Simulation summary

Task: estimate the optB88-vdW//rev-vdW-DF2 result for *CH2CHCHC → *CHCHCHC + *H over Rh(100) (remark: the same calculation in rev-vdW-DF2 missed its lab check).
Answer: activation barrier from the adsorbed reactant 0.41 eV

Task: estimate the r2SCAN meta-GGA result for C on O's site next to a vacancy of O in β-Ga2O3 in C2/m (on the O site with 3 Ga neighbours at a mean 1.91 Å and the O site with 4 Ga neighbours at a mean 2.01 Å, net spin 1 μB at charge -1 and 0 μB at charge -2, in a metastable form at charge -2) (remark: one charge is never the lowest (negative U); this method missed its lab check).
Answer: transition level above valence band (-1/-2) 2.99 eV and transition level below conduction band (-1/-2) 0.03 eV

Q: What does G0W0@ωB97X-D3(BJ)//ωB97X-D3(BJ) give for gaseous ZnMe(Me-amd) (name: (N,N'-dimethylacetamidinato)(methyl)zinc) (remark: not checked against measurements)?
A: The binding energy of occupied level 2 (counted from the highest, with levels of like energy grouped) is 9.3 eV, the binding energy of occupied level 3 (counted from the highest, with levels of like energy grouped) is 10.1 eV, the binding energy of occupied level 4 (counted from the highest, with levels of like energy grouped) is 11.4 eV, the binding energy of occupied level 5 (counted from the highest, with levels of like energy grouped) is 13.0 eV, the binding energy of occupied level 6 (counted from the highest, with levels of like energy grouped) is 13.5 eV and the binding energy of occupied level 7 (counted from the highest, with levels of like energy grouped) is 14.0 eV.

Task: estimate the PBE0-D3(BJ) on r²SCAN+rVV10 geometries result for the reaction Si-N + HBr → Si-Br + H-N of one molecule with one Si-N bond in SiBCN (amorphous, 8 at% H, model formula Si28B24N54C8H10) (at one 1.77 Å bond picked for a low transition state and for a low product, with the attacked Si bonded to 3 N and 1 C, and the leaving N to 1 H, 1 B and 1 Si at angles of 108° and 146° to the bond) (remark: the glass is a bond-switching model; this glass's gap and easiest reactions may be those of defects).
Answer: computed gap of the cell at Γ (before the molecule comes) 4.09 eV

Task: estimate the ωB97M-V//r²SCAN+rVV10 result for the reaction LaCl3(NH3)2* + 3 H* (on O) → La vacancy holding 3 H + LaCl3(NH3)2(g) at a top La atom (originally bonded to 6 O) on bare hexagonal La2O3(0001) (1.20 nm² cell) (remark: not checked against measurements; a state may be metastable).
Answer: desorption energy of the etch product 4.26 eV

Task: estimate the optB88-vdW on rev-vdW-DF2 geometries result for an ordered monolayer of the thiol C6H5F9S (R-SH → RS* + ½ H2, R = 1H,1H,2H,2H-perfluorohexyl) on bare Pt(111) surface (3.75 molecules per nm², 1 per cell) (remark: this kind of calculation missed its lab check; such changes were mostly too negative; noisy by about 0.05 eV).
Answer: change in work function on coating -0.34 eV

Task: estimate the GGA-PBEsol result for the band of the Ge-Cl stretch of Cl bonded to Ge (one mode per cell) at the reacting site before the step Cl* + H* → HCl(g) (at two neighbouring top atoms (Ge-Cl and Ge-H)) on H/Si(111) (H-capped everywhere but the reacting site) (1.2 nm² cell).
Answer: mean length of the stretching bonds 2.201 Å

Task: estimate the r²SCAN with HSE06 band edges result for a substitutional phosphorus impurity at the zinc site (P(Zn)) in MgZn3Se4 in P-43m (an ordered alloy, in the growth that favours it most, with chemical potentials relative to the elements of 0 eV for P and -1.35 eV for Zn) (remark: not checked against measurements).
Answer: formation energy with Fermi level at valence band top (charge +2) 0.44 eV, formation energy with Fermi level at valence band top (charge +1) 0.89 eV, formation energy with Fermi level at valence band top (charge 0) 2.51 eV, formation energy with Fermi level at valence band top (charge -1) 4.65 eV, formation energy with Fermi level at valence band top (charge -2) 7.32 eV and formation energy with Fermi level at valence band top (charge -3) 10.40 eV

Q: What does HSE06 on r²SCAN geometries give for an O atom (bonded to 4 Zn; 3.87 Å from the defect) at an O vacancy with one H 2.3 Å away (charge -1; as H on metal; the missing O was bonded to 2 Ga and 1 Zn; the metals nearest to the vacant site are Ga at 1.6 Å, Ga at 1.8 Å, Zn at 2.5 Å, Zn at 2.9 Å and Zn at 3.3 Å) in amorphous Ga-Zn oxide (Ga:Zn = 1:5) (remark: such values missed their lab check; a learned potential made the glass; metals trap two of the electrons, and in HSE06 such forms are almost never as stable as charge +1)?
A: The quadrupole coupling C_Q of ¹⁷O is -1.47 MHz.

Task: estimate the LAK on r²SCAN geometries result for an O atom (bonded to 2 In, 1 Ga and 1 Zn; 2.39 Å from the defect) at an O vacancy (charge +2; the missing O was bonded to 1 In, 1 Ga and 2 Zn; nearest metals Zn at 2.2 Å, Zn at 2.4 Å, Ga at 2.5 Å, In at 2.6 Å and Ga at 3.5 Å) in am-InGaZnO4 (remark: such values missed their lab check; a learned potential made the glass).
Answer: quadrupole coupling C_Q of ¹⁷O -3.10 MHz

Task: estimate the HSE06 ΔSCF on r²SCAN geometries result for an O atom (neighbours Zn at 2.03 Å (which has 4 O), Zn at 2.08 Å (4 O), In at 2.09 Å (5 O), In at 2.17 Å (5 O); 3.36 Å from the defect) at an O vacancy (charge +2; the missing O was bonded to 3 In; nearest metals In at 2.0 Å, In at 2.3 Å, Zn at 3.3 Å, In at 3.3 Å and In at 3.6 Å) in amorphous In-Zn oxide (In:Zn = 2:1) (remark: not checked against measurements; a learned potential made the glass; the structure isn't a minimum in HSE06; includes a lasting rearrangement of the glass; without the cell's charged background, about 0.2 eV higher per unit of positive charge).
Answer: core-level O 1s binding-energy shift (relative to its element's mean in the defect-free film) -0.10 eV

Q: What does optB88-vdW on rev-vdW-DF2 geometries give for an ordered monolayer of the sulfonic acid C8H18O3S (R-SO3H → RSO3* + H*, R = octyl, H* on a surface anion) on bare α-Al2O3(1-102) slab (2.74 molecules per nm², 2 per cell) (remark: this kind of calculation missed its lab check; such changes were mostly too negative)?
A: The change in work function on coating (the step in the vacuum level, with no band bending) is -0.25 eV.